DFT results

## BH₃* dissociation to BH₂* + H* on Cl/Rh(111) with 7.0 Cl atoms/nm², A = 1.01 nm²
harmonic transition-state theory on r²SCAN+rVV10//rev-vdW-DF2 results
remark: the same calculation in rev-vdW-DF2 missed its lab check on clean surfaces' barriers; any barrier to entering the layer is left out; the slab's lower magnetic state isn't used
log₁₀ of the reaction probability per gas-surface collision at 300 °C, without blocking by the layer: 0.0

## reaction Mo(PhEt)2* → Mo(cyclo[C(CHCH3)CHCHCHCHCH])(PhEt)* + H* on Mo(110) precovered with 9.1 H per nm², 1.75 nm² cell, PhEt: ethylbenzene
harmonic transition-state theory on RPBE//rev-vdW-DF2 results
remark: any barrier to entering the layer is left out; may be too fast, as any rise to the separated fragments isn't counted
log₁₀ of the reaction probability per gas-surface collision at 300 °C, without blocking by the layer: -12.2

## reaction Ru(C6H6)(chd)* → Ru(cyclo[CCHCHCHCHCH])(chd)* + H* on Ru(0001) precovered with 3.8 NH per nm², 1.59 nm² cell, chd: 1,3-cyclohexadiene
harmonic transition-state theory on rev-vdW-DF2 results
remark: this method missed its lab check on clean surfaces' barriers; any barrier to entering the layer is left out; may be too fast, as any rise to the separated fragments isn't counted
log₁₀ of the reaction probability per gas-surface collision at 300 °C, without blocking by the layer: -0.5